Simulation summary

- ordered MoS₀.₅Se₁.₅ (P3m1), +3% biaxial strain in the (0001) plane: GFN1-xTB (tight binding) (remark: doubtful: it relaxed to a cell whose proportions differ from the given one's by over 8%) energy relative to the unstrained cell 16.75 meV/atom, mean in-plane stress, positive in tension 4.374 GPa
- Cs₂AuBi (Cmcm), +3% biaxial strain in the (001) plane: PET-OMat-S (machine-learned potential) energy relative to the unstrained cell 4.935 meV/atom, mean in-plane stress, positive in tension 0.519 GPa
- TiTa2Ge6 (C222), +2.4% uniaxial strain along [001], other dimensions held: r2SCAN (remark: doubtful) energy relative to the unstrained cell 9.977 meV/atom
- Ta₅Al (Cmmm), +0.75% uniaxial strain along [010]: EAM (force field) (remark: doubtful: it relaxed to a cell whose proportions differ from the given one's by over 8%) energy relative to the unstrained cell 0.524 meV/atom, uniaxial stress, positive in tension 1.245 GPa
- Ag₅Cu₃ (I4mm), -1% uniaxial strain along [100]: PET-OMAD-S (machine-learned potential) energy relative to the unstrained cell 0.386 meV/atom, uniaxial stress, positive in tension -0.785 GPa
- MgCu₂O₃ (Pmmn), +0.5% uniaxial strain along [100]: PET-OMAD-S (machine-learned potential) energy relative to the unstrained cell 0.180 meV/atom, uniaxial stress, positive in tension 1.177 GPa
- ZrAu₃ (Pmmn), -1.5% biaxial strain in the (010) plane: MACE-MPA-0 (machine-learned potential) energy relative to the unstrained cell 4.016 meV/atom, mean in-plane stress, positive in tension -2.191 GPa
- SrCu₄Sn₂ (I4/mcm), +1.2% biaxial strain in the (001) plane: HSE06 (remark: doubtful) energy relative to the unstrained cell 2.466 meV/atom